Computed values

We ran LDA on the barium strontium fluoride BaSr₃F₈ (Pm3̄m) (remark: doubtful: it includes the strain energy of another functional's geometry) and found that its formation energy referenced to the Fm3̄m phases of BaF₂ and SrF₂ is 12.80 meV atom⁻¹.